DFT results

crystal	system	functional	electron affinity [eV]
HfSSe	sheet	PBEsol	5.10